Simulation summary

When the band of the Si-O stretch of OH bonded to Si (mixed with the motion of the slab's own bonds; bend of OH bonded to Si; the higher in wavenumber of 2 such; 2 modes per cell) at the reacting site before the step O-H* + O-SiMe2(NMe2)* → (O)2SiMe2* + HNMe2 (earlier: SiMe2(NMe2)2 binds at O-H and loses NMe2 as HNMe2) on amorphous SiO2 with 4.1 OH per nm² (1.5 nm² cell) is calculated with rev-vdW-DF2 (remark: not checked against measurements; one small patch, and a learned potential made the glass), the IIR per cell (E ⊥ surface) is 120 km/mol.
When the band of the antisymmetric deformation of SiH3 bonded to Ge (2 modes per cell) at the reacting site after the step SiH4(g) → SiH3* + H* (at the two atoms of one dimer (bare Ge and bare Ge)) on Si(001)-2×1 with all other surface sites capped by H (A_cell = 2.4 nm²) is calculated with r2SCAN+rVV10 (remark: not checked against measurements; this method's intensities are noisy on Si and Ge, and weak ones by twofold or more; the product may have lower forms), the IIR per cell (E ⊥ surface) is 2.8 km/mol.